DFT results

GaCoFe3 (space group #166), (11-20) face by r2SCAN → surface energy 2.15 J/m2
BiLa3O2 (space group #139), neutral La monovacancy by r2SCAN → change of the net moment by a vacancy 0.00 μB
BeRu48Ta16 (space group #156), spin-restricted by r2SCAN → volume 14.6 Å³/atom
AlCdSbTe (space group #160) by derived from a search for surface states (r2SCAN) → share of the crystal's semilocal gap that the face keeps 100 %
In3Hf2Mg3 (space group #47) by r2SCAN → density 7.64 g/cm³, energy above competing phases 5 meV/atom, cohesive energy 3.32 eV/atom, states at Fermi level 0.35 per eV per atom
Co3USi2 (space group #12), (11-1) face by r2SCAN+rVV10 → surface energy 2.49 J/m2
tantalum pentoxide (Ta2O5) (space group #59) by r2SCAN (remark: no self-trapped carrier was found) → electron self-trapping energy 0.00 eV
Ta5Ru (space group C2/m), (201) surface by r2SCAN → surface energy 2.88 J/m2
InPt8 (space group #139) by r2SCAN → elongation of the equilibrium shape 1.02, flatness of the equilibrium shape 1, share of the equilibrium shape on its main form of face 53.1 %, mean surface energy of the equilibrium shape 1.66 J/m², formation energy of a 5 nm particle 0.015 eV per atom, sphericity of the equilibrium shape 0.94
yttrium arsenide (YAs) (space group #216) by r2SCAN+rVV10 → computed least direct gap 1.85 eV
Ni4La2LiGe3 (space group #115) by r2SCAN → density 7.23 g/cm³, energy above competing phases 5 meV/atom, cohesive energy 4.56 eV/atom, states at Fermi level 0.71 per eV per atom
SnHgK2S4 (space group #121) by r2SCAN+rVV10 → net magnetic moment 0.00 μB/atom